Calculated properties

formula; symmetry; functional; total magnetic moment per atom [μ_B/atom]
La7Mg2N8; R-3m; DFT-r2SCAN; 0.00